Computed values

compound  symmetry  theory  volume [Å³/atom]
ReTaS2Se2  P-6m2  PBE+D3(BJ)  18.6
GdAu3In3  Pmmn  PBE+U  23.3